With r²SCAN, we obtain for an In atom (bonded to 4 O; to 5 O without the defect; 3.48 Å from the defect) at interstitial H (charge +1; as a hydroxyl; nearest metals Zn at 2.6 Å, In at 2.7 Å, In at 2.8 Å, Ga at 3.2 Å and Ga at 3.2 Å) in low-density non-crystalline InGaZnO4 (mass density 5.53 g/cm³) (remark: not checked against measurements; a learned potential made the glass; includes a lasting rearrangement of the glass; without the cell's charged background, about 0.2 eV higher per unit of positive charge; with the core hole its sign may differ) an initial-state ΔBE(In 1s) vs. the In mean in the defect-free film of 1.06 eV and an initial-state ΔBE(In 1s) vs. the same atom without the defect of 0.28 eV. Calculations on a single aluminum solute atom on a substitutional site 4.5 Å below the (111) surface of palladium with BEEF-vdW on rescaled rev-vdW-DF2 geometries (remark: the same calculation in rev-vdW-DF2 missed its lab check on pure metals) yield a substitution energy of Al for Pd relative to bulk Al and bulk Pd of -2.73 eV. With LDA, we obtain for wurtzite GaN containing 16.7 at.% dysprosium relative to total cations (0 GPa, Ga40Dy8N48 quasirandom supercell, single configuration, one polar domain) (remark: not checked against measurements) a piezoelectric coefficient e33 of 1.32 C/m², a piezoelectric coefficient e31 of -0.58 C/m², a piezoelectric coefficient e15 of -0.35 C/m² and an e31,f piezoelectric coefficient of a substrate-clamped film of -1.12 C/m². Calculations on an isolated Ni⁰–As⁰ atom pair (most stable electronic state found within the spin-unrestricted approach) with scalar-relativistic r2SCAN yield a difference between the numbers of majority- and minority-spin electrons at 1.2 Å of 3, a difference between the numbers of majority- and minority-spin electrons at 1.3 Å of 3, a difference between the numbers of majority- and minority-spin electrons at 1.4 Å of 1, a difference between the numbers of majority- and minority-spin electrons at 1.5 Å of 1, a difference between the numbers of majority- and minority-spin electrons at 1.6 Å of 1 and a difference between the numbers of majority- and minority-spin electrons at 1.8 Å of 1. Calculations on Ga(NMe2)3 adsorbed on bare β-Ga2O3(010) (coverage 0.73 per nm², reacted: split into GaC4H12N2 (on Ga and O) and C2H6N (on Ga), 1 Ga-N bond opened) with RPBE-D3//r2SCAN+rVV10 (remark: not checked against measurements; counts from the monomer, though the vapour can be largely dimers; the surface is metastable, as it has a lower form; other products may be lower) yield an energy change on reactive adsorption of the gas-phase molecule (negative if exothermic) of -4.06 eV. Calculations on the reaction RuO(MeCp)* → RuO* + (MeCp)* on Ru(0001) with harmonic transition-state theory on optB88-vdW//rev-vdW-DF2 (remark: the same calculation in rev-vdW-DF2 missed its lab check on barriers; DFT didn't follow the whole path) yield a log10 kf(200 °C) in s⁻¹ of 0.2, a log10 kf(300 °C) in s⁻¹ of 2.3, a log10 kf(400 °C) in s⁻¹ of 3.8 and a log₁₀(k_−1/s⁻¹), reverse step, per site with θ = 1 for each reacting adsorbate, T = 300 °C of 1.3. Calculations on the gas-phase dissociation In(vinyl)3⁺ → In(vinyl)2 + C2H3⁺ with ωB97M-V//ωB97X-D3(BJ) (remark: not checked against measurements) yield a dissociation energy D_0 of 3.30 eV. Calculations on the reaction cyclo[CCCHCHCH]* → CCHCHCHC* on Mo/Si-terminated tetragonal MoSi2(110) with r2SCAN+rVV10//rev-vdW-DF2 (remark: the same calculation in rev-vdW-DF2 missed its lab check; a much lower path may exist) yield an ETS − EIS, with the adsorbed reactant as initial state of 2.15 eV. With harmonic transition-state theory on r2SCAN+rVV10//rev-vdW-DF2, we obtain for CH3C(O)CHC(CH2)O* + H* formation from acetylacetonate (acac*) on Ni/Si-terminated NiSi(111) (acac: acetylacetonate) (remark: the same calculation in rev-vdW-DF2 missed its lab check on barriers) a log10 kf(200 °C) in s⁻¹ of 5.3, a log10 kf(300 °C) in s⁻¹ of 6.6, a log10 kf(400 °C) in s⁻¹ of 7.4 and a log₁₀(k_−1/s⁻¹), reverse step, per site with θ = 1 for each reacting adsorbate, T = 300 °C of 3.3. Calculations on wurtzite GaN with Mg on 2.08% of the cation sites and O on 2.08% of the anion sites (stress-free, one quasi-random Ga47MgN47O cell, single domain) with LDA (remark: the same calculation in r2SCAN+rVV10 missed its lab check) yield a piezoelectric strain constant d33 of 2.9 pm/V, a piezoelectric strain constant d31 of -1.5 pm/V, a piezoelectric strain constant d15 of -3.5 pm/V and a d33,f (clamped film, along c) of 2.10 pm/V. With r²SCAN, we obtain for interstitial O in amorphous In-Ga oxide (In:Ga = 2:1) (at a site where it rests at charge 0 as a peroxide ion, with O bonded to Ga at 1.98 Å, In at 2.26 Å, and O bonded to In at 2.22 Å, In at 2.24 Å) (remark: a learned potential made the glass; not checked against measurements, and a related check on crystals missed; one site in one model) a transition level (0/-2) above Ev of 0.79 eV. With PBEsol + Boltzmann transport with a constant relaxation time, we obtain for LuNi4B [P6/mmm] (relaxed using the r2SCAN functional) (remark: the same calculation in r2SCAN missed its lab check on Hall coefficients for a constant mean free path; a component's sign depends on the scattering that is assumed; so anisotropic that a polycrystal's value can lie far from the mean) a weak-field ordinary Hall coefficient at 295 K with the magnetic field along the a axis of 1.55 ×10⁻¹⁰ m³/C, a low-field ordinary RH (295 K, H ∥ c) of 2.78 ×10⁻¹⁰ m³/C and an ordinary RH at 295 K (low-field limit, directional average, negative if electron-like) of 1.96 ×10⁻¹⁰ m³/C. With r2SCAN+rVV10, we obtain for a C atom (in C6H18N3Ti; bonded to 3 H and N; C-N 1.46 Å; one of 5 alike) of the adsorbed product of the step Ti(NMe2)4 → Ti(NMe2)3* + NMe2* on uncovered (110) face of molybdenum (at a coverage of 0.89/nm²) (remark: the product may have lower forms) a minimum C–H bond length of 1.09 angstrom, a distance from C to its farthest bonded H neighbor of 1.10 angstrom and a vertical distance above the highest heavy atom of the adsorbate-free surface of 3.1 angstrom. With LAK on r2SCAN geometries, we obtain for an O atom (bonded to 2 In and 2 Zn; 3.23 Å from the defect) at an O vacancy (charge 0; the missing O was bonded to 2 In and 2 Zn; nearest metals Zn at 1.6 Å, Zn at 1.7 Å, In at 1.9 Å, In at 2.6 Å and Ga at 3.4 Å) in non-crystalline In–Ga–Zn oxide with [In]:[Ga]:[Zn] = 2:1:2 (remark: such values missed their lab check; a learned potential made the glass) a ¹⁷O quadrupole coupling C_Q (eQV_zz/h) of 1.68 MHz. With B2GP-PLYP-D3(BJ)//ωB97X-D3(BJ), we obtain for the dissociation of gaseous Fe(CO)2(NO)2 into Fe(CO)2(NO) and NO (remark: not checked against measurements) a bond dissociation energy (BDE) at 0 K of 1.41 eV. With PBE0-D3(BJ)//ωB97X-D3(BJ), we obtain for the reaction WOBr3(g) + e⁻ → WBr3⁺(g) + O⁻(g) + e⁻ (remark: not checked against measurements; a ground state's spin is unsure) a 0 K thermochemical threshold energy of 13.47 eV.